Computed values

rhombohedral GaBPAs (No. 160), -1.2% (0001) biaxial strain by r2SCAN meta-GGA -> calculated direct band gap 1.598 eV
CdCu8 (I4/mmm) by r²SCAN+SOC -> V/N 12.4 A^3/atom